Calculated properties

DD-RSH-CAM with spin-orbit coupling gives Ba4O10Zr3 (space group I4/mmm) a theoretical E_gap of 5.90 eV.
an optimally tuned hybrid with spin-orbit coupling predicts that AgBiF4 (space group I41/amd) has a theoretical E_gap of 6.46 eV.
HSE gives AgCl3Mg (space group R-3) a theoretical E_gap of 4.61 eV.
HSE predicts that GaHS2 (space group Pca21) has a theoretical E_gap of 3.50 eV.
HSE06+D3 gives AsPdSe (space group Pbcn) a theoretical E_gap of 1.11 eV.
DD-r²SCANH with spin-orbit coupling gives AlGeSe (space group R-3m) a theoretical E_gap of 1.67 eV.
HSE gives Be15Ge16MgP32 (space group P-4) a theoretical E_gap of 1.64 eV.
r²SCAN+rVV10 gives CdNa2S4Sn (space group I-4) a theoretical E_gap of 2.37 eV.
HSE06+D3 gives ordered Mg0.8Zn0.2O (space group C2/m) a theoretical E_gap of 5.72 eV.
r²SCAN+rVV10 predicts that Ac2CI2 (space group R-3m) (spin-paired calculation) has a theoretical E_gap of 0.46 eV.
r²SCAN+rVV10 predicts that emplectite BiCuS2 has a theoretical E_gap of 0.71 eV. Experiment gives it a band gap of 1.65 eV.
r²SCANh predicts that Ag5RbSe3 (space group P4/nbm) has a theoretical E_gap of 0.11 eV.